First-principles data

Crystal & Symmetry & Method & Remark & Longitudinal acoustic velocity (polycrystalline average) [km s⁻¹] & v$_{t}$ (polycrystal) [km s⁻¹] & Elastic-constant Debye temperature T$_{D}$ [K] \\
\hline
BeZnSi$_{2}$Sb$_{3}$P & No. 1 & DFT (PBEsol) & - & 5.076 & 2.951 & 341.4 \\
Sc2IrGa & Fm-3m & PET-OMAD-S (machine-learned potential) & - & 4.714 & 2.389 & 309.4 \\
AlGaSSe2 & Cc & DFT (PBEsol) & - & 3.500 & 1.834 & 203.7 \\
Ta6AgSn & Pm-3 & SevenNet-0 (machine-learned potential) & doubtful: the cell is unstable against strain in DFT & 4.318 & 1.880 & 238.4 \\
Mn$_{2}$CoSn$_{3}$ & No. 65 & DFT (PBEsol) & - & 4.970 & 2.713 & 347.1 \\
Li$_{2}$Ta$_{3}$Nb$_{3}$O$_{16}$ & No. 5 & DFT (PBEsol) & - & 5.347 & 3.028 & 445.2 \\
Ba2RhVO6 & Fm-3m & PET-MAD-S 1.6 (machine-learned potential) & - & 6.597 & 3.740 & 534.6 \\
Ba$_{2}$ZrMnO$_{6}$ & No. 225 & PET-OMat-S (machine-learned potential) & not the ground state & 6.620 & 3.931 & 542.5 \\
HfNbMn2 & P4/mmm & BEEF-vdW & - & 5.307 & 2.781 & 374.8 \\
Ru$_{2}$Ti$_{2}$CN & No. 6 & DFT (PBEsol) & doubtful: it relaxed to a cell whose proportions differ from the given one's by over 8% & 7.157 & 3.684 & 544.3 \\
InAl$_{3}$PSb$_{3}$ & No. 25 & DFT (PBEsol) & - & 4.646 & 2.550 & 279.0 \\
InGa2Al3Sb6 & Pmm2 & DFT (PBEsol) & - & 4.236 & 2.385 & 254.8 \\
ZrNi3B & Pm-3m & MACE-MPA-0 (machine-learned potential) & - & 5.210 & 1.993 & 291.4 \\
SrYAlGa3 & R3m & DFT (PBEsol) & - & 4.713 & 2.803 & 338.2 \\
Sr$_{2}$RuInO$_{6}$ & No. 225 & SevenNet-0 (machine-learned potential) & not the ground state & 6.144 & 3.000 & 419.6 \\
MgCdSn$_{2}$P$_{4}$ & No. 82 & DFT (PBEsol) & - & 4.900 & 2.585 & 294.6 \\